| compound | space group | case | functional | remark | result |
|---|---|---|---|---|---|
| ZrGaZn2 | I4/mmm | on the lattice of ZrGaAl2 | HSE06 | - | calculated band gap 0.00 eV |
| NaBa2O6I | Fm-3m | - | EV93 | - | calculated band gap 3.22 eV |
| Lu3TaO7 | C222_1 | cell parameters taken from La3TaO7 | SevenNet-l3i5 (machine-learned potential) | - | lowest optical phonon at the zone centre (negative if imaginary) -80.28 cm⁻¹ |
| Zr2PdN | P6_3/mmc | - | PBEsol | - | bulk modulus 177 GPa |
| Pt2CoAl | P4/mmm | - | r²SCAN+SOC | - | calculated band gap 0.00 eV |
| BaSnTe2 | R-3m | - | PBEsol | - | bulk modulus 38 GPa |
| Cu2HgSiS4 | I-42m | - | r²SCAN+SOC | doubtful: it includes the strain energy of another functional's geometry | formation energy -0.52 eV/atom |
| Ti2B | R3m | - | PBEsol | - | resistivity times mean free path, ρλ (along c) 38.64 10⁻¹⁶ Ω m² |